Computed values

Task: estimate the HSE06-D3(BJ)//r2SCAN+rVV10 result for the etch step (*O)3SiBr + HF(g) + H2O(g) → (*O)2SiBrF + *OH + H2O(g) (HF breaking the Si-O back bond, with H2O as the proton's relay) on α-cristobalite SiO₂(101) at a single-silanol coverage of 4.9 groups/nm² (1.63 nm² cell) (remark: r2SCAN+rVV10 missed its lab check on barriers).
Answer: energy barrier from the adsorbed reactants to the transition state 1.54 eV, barrier height relative to the separated reactants 0.23 eV and activation energy E_a of the reverse reaction from an intermediate 0.38 eV

Q: What does LAK on r2SCAN geometries give for a Zn atom (bonded to 4 O; 2.66 Å from the defect) at interstitial H (charge +1; as a hydroxyl; nearest metals In at 2.5 Å, Zn at 2.6 Å, In at 2.6 Å, Zn at 2.7 Å and Ga at 2.9 Å) in reduced-density amorphous InGaZnO₄ (ρ = 5.53 g cm⁻³) (remark: such values missed their lab check; a learned potential made the glass; includes a lasting rearrangement of the glass)?
A: The C_Q(⁶⁷Zn) is -36.5 MHz.

Task: estimate the RPBE//rev-vdW-DF2 result for CC(O)O_ads on ruthenium (0001) (remark: the same calculation in rev-vdW-DF2 missed its lab check).
Answer: formation energy relative to CH₄(g), H₂O(g) and H₂(g) 3.89 eV

Task: estimate the r2SCAN+rVV10 result for a Pbcn HfO₂ (101) slab in vacuum (12 cation layers) (indexed on a 4.9 × 5.7 × 5.2 Å cell, bare) (remark: the same calculation in HSE06 missed its lab check; the k-mesh can miss a band edge).
Answer: ionization energy from the bulk VBM averaged over both surfaces 7.27 eV